Computed values

| compound | space group | method | remark | largest site-resolved magnetic moment [μB] | J_s [T] | absolute DOS spin polarization at E_F [%] | min(E_non-FM) − E_FM [meV per magnetic atom] |
|---|---|---|---|---|---|---|---|
| LaLuGe | P4/nmm, #129 | r2SCAN+rVV10 | the magnetic order is undecided | 0.34 | 0.22 | 33 | 3.4 |